Computed values

[DD-r2SCAN] alpha-quartz SiO2 in P3221, C on O's site next to interstitial Cu, net spin 1 μB at charge 0 and 0 μB at charge -1, in a metastable form at charge 0: transition level above valence band (0/-1) = 6.28 eV, transition level below conduction band (0/-1) = 4.30 eV
[hybrid DFT (HSE06)] Ge4SSe3 in #2, selenium-site bismuth, alloy with ordered site occupancy, 2i crystallographic site with 3 adjacent germanium atoms, 2.57 Å away on average (remark: spin-orbit coupling matters here, and is left out; may be too deep; a charge may not be stable; a less sure level; not checked against measurements): transition level above valence band (+1/0) = 0.27 eV, transition level below conduction band (+1/0) = 1.20 eV
[hybrid DFT (HSE06)] InAlP2 in P-4m2, interstitial Ti (remark: a lower state may be missing; less sure for a partly filled d or f shell; this method missed its lab check): transition level above valence band (+3/+2) = 0.60 eV, transition level below conduction band (+3/+2) = 1.67 eV, transition level above valence band (+2/+1) = 0.88 eV, transition level below conduction band (+2/+1) = 1.38 eV, transition level above valence band (+1/0) = 2.22 eV, transition level below conduction band (+1/0) = 0.05 eV
[r2SCAN+rVV10] In on Se's site in free-standing monolayer 1T-PtSe2 (remark: such values missed their lab check): transition level above valence band (+1/0) = 0.33 eV, transition level below conduction band (+1/0) = 1.24 eV, transition level relative to the vacuum level (+1/0) = -5.62 eV, transition level above valence band (0/-1) = 1.14 eV, transition level below conduction band (0/-1) = 0.43 eV, transition level relative to the vacuum level (0/-1) = -4.81 eV
[DD-RSH-CAM] monoclinic HfO2, hafnium-site yttrium (remark: this method missed its lab check): transition level above valence band (+1/-1) = 1.55 eV, transition level below conduction band (+1/-1) = 5.30 eV
[HISS] B4 OZn, oxygen-site nitrogen complexed with a missing zinc atom, N↑ − N↓ equivalent to 1 μB at q = 0 and 2 μB at q = -1, higher-lying local minimum at q = 0 (remark: one charge is never the lowest (negative U); may be a broken-symmetry spin state; this method missed its lab check): transition level above valence band (0/-1) = 1.26 eV, transition level below conduction band (0/-1) = 2.21 eV
[DD-r2SCAN] alpha-Al2O3 in #167, aluminum-site germanium complexed with interstitial oxygen, most stable geometry for each charge state (remark: the pair may not be bound; not checked against measurements): transition level above valence band (+1/-1) = 4.83 eV, pressure coefficient of the transition level's height above the valence band (+1/-1) = 3 meV/GPa, pressure coefficient of the transition level's depth below the conduction band (+1/-1) = 47 meV/GPa
[HSEsol] rutile SnO2 in P42/mnm, Ca on Sn's site, in its lowest form at each charge (remark: not checked against measurements): transition level above valence band (-1/-2) = 1.07 eV, pressure coefficient of the transition level's height above the valence band (-1/-2) = 0 meV/GPa, pressure coefficient of the transition level's depth below the conduction band (-1/-2) = 54 meV/GPa
[hybrid DFT (HSE06)] HfZrO4 in P-1, interstitial Ta, an ordered alloy (remark: a lower state may be missing; spin-orbit coupling matters here, and is left out; less sure for a partly filled d or f shell; the host's gap may be too narrow; this method missed its lab check): transition level above valence band (+1/0) = 4.57 eV, transition level below conduction band (+1/0) = 0.87 eV, transition level above valence band (0/-1) = 4.85 eV, transition level below conduction band (0/-1) = 0.60 eV
[hybrid DFT (HSE06)] A-type La2O3, lanthanum-site yttrium complexed with lanthanum-site yttrium, most stable geometry for each charge state (remark: its two charges lie on unlike sites or axes; not checked against measurements): transition level above valence band (0/-1) = 5.19 eV, pressure coefficient of the transition level's height above the valence band (0/-1) = 18 meV/GPa, pressure coefficient of the transition level's depth below the conduction band (0/-1) = -13 meV/GPa
[PBEsol on r2SCAN geometries] an extra Ti atom in hydrogenated amorphous silicon carbonitride (SiCN:H) with 39% H, mean over cells' lowest sites (remark: not checked against measurements; the glass is a bond-switching model): transition level above valence band (+2/+1) = 0.39 eV
[hybrid DFT (HSE06)] zinc-blende AlSb, aluminum-site platinum (remark: spin-orbit coupling matters here, and is left out; less sure for a partly filled d or f shell; a charge may not be stable): transition level above valence band (-2/-3) = 1.71 eV, transition level below conduction band (-2/-3) = 0.05 eV
[DD-RSH-CAM] rhombohedral LaAlO3 in R-3c, Ti on Al's site (remark: less sure for a partly filled d or f shell; r2SCAN misplaces the host's 4f levels; the host's gap may be too wide; this method missed its lab check): transition level above valence band (+1/0) = 4.55 eV, transition level below conduction band (+1/0) = 1.87 eV, transition level above valence band (0/-1) = 6.22 eV, transition level below conduction band (0/-1) = 0.20 eV
[G0W0 from r2SCAN + r2SCAN relaxation energies] wurtzite BeO in #186, tantalum at an interstitial site (remark: a lower state may be missing; spin-orbit coupling matters here, and is left out; less sure for a partly filled d or f shell; an unsure finite-size correction; the host's gap may be too narrow; the guest may have taken a host atom's site; not converged with the cell's size; not checked against measurements): transition level above valence band (+5/+4) = 2.98 eV
[DD-RSH-CAM] MgSe4Zn3 in #215, tungsten at an interstitial site, chemically ordered alloy (remark: a lower state may be missing; spin-orbit coupling matters here, and is left out; less sure for a partly filled d or f shell; this method missed its lab check): transition level above valence band (+3/+2) = 1.35 eV, transition level below conduction band (+3/+2) = 2.02 eV, transition level above valence band (+2/+1) = 2.15 eV, transition level below conduction band (+2/+1) = 1.22 eV, transition level above valence band (+1/0) = 2.84 eV, transition level below conduction band (+1/0) = 0.53 eV
[hybrid DFT (HSE06)] diamond cubic Si, substitutional boron complexed with substitutional platinum, most stable geometry for each charge state: transition level above valence band (0/-1) = 0.72 eV, pressure coefficient of the transition level's height above the valence band (0/-1) = -9 meV/GPa, pressure coefficient of the transition level's depth below the conduction band (0/-1) = -9 meV/GPa